formula  symmetry  system  method  remark  result
trisodium nitride  Pm-3m  -  rMS-RPBEl  -  DOS near E_F (about ±0.4 eV) 0.695 states/eV per atom
(10-10)-oriented Ni2ZrSi surface  P6_3/mmc  6.8 Å film  r2SCAN+rVV10  -  specific surface energy 3.0 J m-2
Cu2ZnO3  Pmmn  (100) surface, 5.9 Å film  r2SCAN meta-GGA  -  DOS near E_F (about ±0.2 eV) 0.768 states/eV per atom
(100)-oriented Ni2Fe3Mn2 surface  C2/m  14.8 Å film  PET-OMat-S (machine-learned potential)  not the ground state  specific surface energy 2.4 J m-2